When the Sb<sub>Se</sub> defect in In<sub>2</sub>Se<sub>5</sub> (space group No. 12) is calculated with the study of a defect (r2SCAN+rVV10, against HSE06's band edges, with one trapped carrier's self-interaction removed), the defect's formation energy in mid-gap, under the growth that favours it is 0.47 eV.

When Pb6SiO8 (space group P63mc) is calculated with r²SCAN, the depth of the self-trapped hole's level is 0.91 eV and the hole self-trapping energy is 0.332 eV.

We ran PBEsol on the (010) surface of Y8Si11 (space group Imm2) and found that its surface energy is 1.25 J/m².

When ZnLaSbO (space group No. 129) is calculated with r²SCAN, the net magnetic moment is 0.00 μB per atom.